DFT results

1. CsRbNiCl5 (Imm2): r2SCAN meta-GGA mean interatomic distance between rubidium and its 10 nearest neighbouring atoms 3.529 Å
2. KRbNbBr2I4 (C2): r2SCAN meta-GGA mean interatomic distance between rubidium and its 10 nearest neighbouring atoms 3.850 Å, mean interatomic distance between potassium and its 10 nearest neighbouring atoms 3.834 Å